Compound  Symmetry  Case  Method  Remark  Result
TiGe₂O₆  P4₂/mnm  temperature: 300  Boltzmann equation in r2SCAN+U  -  r2SCAN+U BTE lattice thermal conductivity κ_lat at room temperature, averaged over x, y and z 19.55 W/m-K; smallest principal value of the lattice thermal conductivity tensor at room temperature from the Boltzmann transport equation with r²SCAN+U 17.85 W/m-K; κ_lat anisotropy ratio (max/min) at room temperature from BTE calculations using r2SCAN with a Hubbard U correction 1.29; average phonon linewidth-to-frequency ratio at room temperature from the Boltzmann transport equation with r2SCAN+U 1.49 %; relative contribution of phonon coherences to the lattice thermal conductivity at room temperature (BTE, r2SCAN+U) 3.60 %
TaMn3Pd12  P4/mmm  -  Meep, on r2SCAN  -  extinction ratio of the wire grid at 248 nm 21.1 dB; WGP transmission T (λ = 248 nm) 47 %
pyrochlore V₂Dy₂O₇  -  -  r²SCAN  4f moments left out  max. atomic moment 0.84 μB; net magnetization 0.19 T; Fermi-level spin polarization magnitude 100 %; energy of the lowest non-ferromagnetic order relative to the ferromagnetic state 10 meV per magnetic atom
KCuTiSe3  P21/m  -  HSE  -  computed band gap E_g 0.72 eV
Cu₄Zr₃Si₄  Immm  -  r²SCAN  -  net magnetization 0.00 Bohr magnetons per atom
MnMgAg₂O₄  P2/c  temperature: 300  Boltzmann equation in r2SCAN  without scattering by spins  orientation-averaged phonon thermal conductivity at room temperature from r²SCAN Boltzmann transport calculations 20.30 W/m-K; r2SCAN phonon thermal conductivity κ_ph in the direction of poorest heat conduction at room temperature 13.54 W/m-K; κ_ph anisotropy (most conductive over least conductive direction) at room temperature in r2SCAN 2.18
BiInTe2  R-3m  -  HSE  -  cell volume per atom 33.8 Å³ per atom
ordered Hf₀.₂₅Zr₀.₇₅N  R-3m  -  the Boltzmann equation for a metal (r2SCAN, scaled by Ziman's formula, with PBEsol's spin-orbit correction)  -  phonon contribution to the resistivity at 77 K from Ziman's formula with the r2SCAN functional and any spin-orbit coupling (SOC) correction 1.86 μΩ·cm
PdK₂S₂  Immm  -  r2SCAN+rVV10  -  formation energy per atom -1.09 eV per atom
MgCu4In  F-43m  -  r²SCAN  -  compression modulus 114 GPa
Th3IrSe2  C2/m  -  r²SCAN  -  density ρ 10.52 g/cm³; E_compound − E_competing phases -14 meV/atom; cohesive energy (E_coh) 6.59 eV per atom; D(E_F) 0.46 per eV per atom
InB₃O₆  C2  -  r2SCANh  -  ε_s 5.3
ZrNiIr  P63/mmc  (10-12) surface, no spin  r²SCAN  -  workfunction 4.34 eV
Gd₂EuTe₄  P2/m  (111)-oriented surface  r²SCAN  -  surface energy 0.35 J/m2
AlY₃O₆  R-3  (11-23)-oriented surface  r²SCAN  -  surface energy 1.33 J/m2
stannite CdCu₂SiTe₄  -  -  perturbation theory (r2SCAN)  -  optical dielectric constant (AMSET input) 10.8
InCu₂Sr₂  Immm  (013)-oriented surface  r²SCAN  -  surface energy 0.74 J/m2
HoIrSi3  I4mm  (100) surface  r²SCAN  -  workfunction 4.35 eV
Pd5GeSb  P63cm  (10-10) surface  r²SCAN  -  surface energy 1.14 J/m2
InZn₂AgTe₄  I-4  -  r2SCAN+rVV10  -  net magnetization 0.00 Bohr magnetons per atom
barium nitridoborate  P2₁2₁2₁  wavelength: 355, thickness: 2000, diameter: 50, bias: 3, gap: HSE06, bands: semilocal, hole mobility: 3  a photodiode's simulation (drift-diffusion from r2SCAN and HSE06, with an input set by hand)  with an input set by hand  QE at 355 nm 0.00 %; bandwidth-efficiency product (BEP) 0.00 GHz
Ru₆HfP₄  P-6m2  -  G0W0@r2SCAN  -  hot-electron lifetime at 2 eV (G0W0) 9.0 fs; G₀W₀ IMFP for 2 eV electrons 1.6 nm; G₀W₀ IMFP for 5 eV electrons 0.7 nm; inelastic lifetime τ of 2 eV holes in the G0W0 approximation 5.5 fs; G0W0 hole inelastic mean free path at 2 eV 0.9 nm
strontium diazenide  I4/mmm  -  r2SCAN+rVV10, with independent particles  -  imaginary part of the film's refractive index at 365 nm 0.62; n (film, λ = 365 nm) 0.76
Al₆Cu₆Tb  Immm  -  r2SCAN, for the best-conducting or the mean polarisation  -  energy ħω_pl of the lowest plasma resonance (highest-conductivity or mean polarisation) 16.24 eV
Ti₂Sc₂O₇  C2/c  (110)-oriented surface  r2SCAN+U+rVV10  -  surface energy 1.20 J/m2
CrZnF₅  C2/c  (10-1)-oriented surface  r2SCAN+U  -  surface energy 0.64 J/m2
V₃O₂Te₄  C2/m  -  r²SCAN  the magnetic order is undecided  max. atomic moment 2.30 μB; net magnetization 0.28 T; Fermi-level spin polarization magnitude 74 %; energy of the lowest non-ferromagnetic order relative to the ferromagnetic state 0.0 meV per magnetic atom
Gd₂NaTe₃  Immm  -  Boltzmann equation in the hybrid HSE06  without scattering by electrons or spins, k-mesh untested; metallic, and in good metals electrons carry most of the heat; the lattice part leaves out scattering by electrons, so may be too high  ratio of κ_L along the most conductive direction to that along the least conductive at room temperature (Boltzmann transport, HSE06) 1.78; lattice contribution to the thermal conductivity at room temperature, minimized over direction (Boltzmann equation, HSE06 hybrid functional) 3.42 W/m-K; average lattice thermal conductivity at room temperature (HSE06) 4.47 W/m-K
ZnGa2GeN4  Pmn21  carriers: electrons  PBEsol, with HSE06's band energies  -  electron mobility μ_e along the most favorable axis, from full electron–phonon matrix elements 1300 cm²/Vs; weighted electron mobility μ(m*_DOS/m_e)^(3/2) 120 cm²/Vs; electron transport relaxation time τ_e 160 fs; magnitude of the Seebeck coefficient at an electron concentration of 10¹⁸ cm⁻³ in that model 250 uV/K; acoustic-mode share of the resistance to electron transport, to the nearest 5 percent 10 %; m*_DOS (electrons, HSE06 bands) 0.21 m_e
orthorhombic beryllium silicon nitride  Pna2₁  -  r2SCAN+rVV10  -  formation energy per atom -1.46 eV per atom
Cd₂Mg₂Te₃Se  C2  -  Boltzmann equation in r2SCAN+rVV10  -  wave-like tunneling fraction of the lattice thermal conductivity at room temperature from r2SCAN with van der Waals corrections 1.50 %; highest-to-lowest directional ratio of lattice thermal conductivity κ_l at room temperature obtained by solving the BTE with r2SCAN force constants 1.10; worst-direction phonon thermal conductivity k_ph at room temperature (Boltzmann transport, r2SCAN) 3.78 W/m-K; mode-averaged phonon linewidth normalized by frequency at room temperature in r2SCAN with van der Waals corrections 1.5 %; orientation-averaged phonon thermal conductivity at room temperature from r²SCAN Boltzmann transport calculations 4.02 W/m-K
InBi₃Se₆  R3m  -  strained cells' levels (r2SCAN, without spin-orbit coupling)  -  CBM deformation potential E_def 2.9 eV